When S at the As position in indium arsenide InAs (defect charge of +1) is calculated with DFT-HSE06, the direction-independent on-site spring constant k of sulfur is 5.8 eV/Å².